Computed values

With DFT-r2SCAN, we obtain for the nearest metal to an H on metal at an O vacancy holding two H (charge 0) in a-InGaZnO4 cooled at a rate of 270 × 10¹² K/s (remark: such values missed their lab check; a learned potential made the glass; some sites include a lasting rearrangement of the glass) a mean absolute ⁶⁷Zn quadrupolar coupling constant C_Q over 5 sites where that atom is Zn of 19.6 MHz, a ⁶⁷Zn C_Q magnitude (min of 5 Zn sites) of 13.4 MHz, an upper end of the range of ⁶⁷Zn C_Q magnitudes across 5 sites occupied by zinc of 23.1 MHz, a 1σ dispersion in the magnitude of C_Q (e²qQ/h) for ⁶⁷Zn over 5 zinc sites of 3.9 MHz, a mean absolute ⁷¹Ga NQCC (C_Q) across 8 sites where that atom is Ga of 21.5 MHz and a minimum magnitude of C_Q(⁷¹Ga) over 8 such Ga sites of 5.7 MHz.